First-principles data

Within rev-vdW-DF2, the reaction CH3C(CH2)CH3* + O* → CH3C(CH2)CH2* + OH* on the Mo(321) surface (remark: this method missed its lab check) is found to have a transition-state energy relative to the separately adsorbed reactants of 1.12 eV.
the reaction CCHCHCHCHC* + O* → CCHCHCCHC* + OH* on the Ru(10-11) surface was studied in r2SCAN+rVV10//rev-vdW-DF2 (remark: the same calculation in rev-vdW-DF2 missed its lab check), where its transition-state energy relative to the separately adsorbed reactants equals 1.46 eV.